First-principles data

| crystal | case | functional | remark | result |
|---|---|---|---|---|
| H_i defect in amorphous In-Ga-Zn oxide, cation ratio In:Ga:Zn = 5:1:3 | 168-atom sample no. 1 | HSE06 + transition-state theory with r2SCAN prefactors | a learned potential made the glass; the activation energy is too high, to judge by measurements | log10 of the diffusivity's Arrhenius prefactor in cm²/s (charge +1, 100 to 400 °C) -1.3 |
| H interstitial in amorphous Ga-Zn-O (Ga:Zn = 1:1) | 162-atom sample no. 3 | HISS + transition-state theory with r2SCAN prefactors | a learned potential made the glass; the activation energy is too high, to judge by measurements | log10 of the diffusivity's Arrhenius prefactor in cm²/s (charge +1, 100 to 400 °C) -0.4 |
| an O vacancy in amorphous In-Ga-Zn oxide (In:Ga:Zn = 1:4:1) | 174-atom sample no. 3 | HSE06 (relaxed in HSE06) + transition-state theory with r2SCAN prefactors | a learned potential made the glass; not checked against measurements | log10 of the diffusivity's Arrhenius prefactor in cm²/s (charge +2, 100 to 400 °C) -0.5 |
| interstitial H in amorphous In-Zn oxide (In:Zn = 2:1) | 168-atom sample no. 2 | HSE06 (relaxed in HSE06) + transition-state theory with r2SCAN prefactors | a learned potential made the glass; the activation energy is too high, to judge by measurements | log10 of the diffusivity's Arrhenius prefactor in cm²/s (charge +1, 100 to 400 °C) -0.5 |
| H interstitial in amorphous In-Ga-O (In:Ga = 2:1) | 180-atom sample no. 6 | HSE06 + transition-state theory with r2SCAN prefactors | a learned potential made the glass; the activation energy is too high, to judge by measurements | log10 of the diffusivity's Arrhenius prefactor in cm²/s (charge +1, 100 to 400 °C) -0.7 |